DFT results

crystal  space group  system  theory  remark  result
rutile vanadium dioxide(001) surface  -  5.6 Å film  PBEsol  -  D(E) averaged from about 0.2 eV below to about 0.2 eV above EF 0.490 states/eV per atom; electron spin polarization in an energy window around EF 93.30 %; maximum local spin moment 0.808 Bohr magnetons
CuCo(11-20) surface  P-6m2  3.7 Å film  PBE  -  magnetization M 0.90 μB per atom
hexagonal close-packed rhodium  -  -  WC  -  D(E) averaged from about 0.2 eV below to about 0.2 eV above EF 1.605 states/eV per atom; mean magnitude of the group velocity on the Fermi surface 4.133 10⁵ m/s
NbVSe4  P2/m  sheet, 1 layer  vdW-DF-cx  -  maximum local spin moment 1.105 Bohr magnetons
WMoGeSi3  P4mm  Pb substituting for Mo, 1 in 4  MS2  doubtful: it includes the strain energy of another functional's geometry  substitutional energy 7.64 eV
L12 Cu3Au  Pm-3m  -  revPBE  -  D(E) averaged from about 0.2 eV below to about 0.2 eV above EF 0.299 states/eV per atom
LaNbO4  I41/a  (001) surface, 5.9 Å film  PBE  -  E_vac − E_CBM 2.62 eV
GaInNAs  Pmm2  under -2% of biaxial strain in the (100) plane (on the ordered crystal's own axes)  PBE+D3(BJ)  -  D(E) averaged from about 0.4 eV below to about 0.4 eV above EF 0.151 states/eV per atom
Bi2Sb2Se3Te3  Cm  -  PBE+D3(BJ)  -  formation energy from the elements -0.25 eV atom⁻¹
Al2PAs  R3m  Bi replacing As (BiAs), 1 in 13  PBE+D3(BJ)  -  calculated largest energy gap near the Fermi level 1.214 eV; calculated gap between the highest occupied and lowest unoccupied levels 1.214 eV
4H-ZnS  P63mc  neutral S vacancy (site 2 of 2), 32-atom cell, Zn-rich  r2SCAN+D3(BJ)-ATM  -  energy of formation 2.25 eV
PbZnO2  P4mm  sheet, 2 layers  rVV10  doubtful  ionisation energy 4.54 eV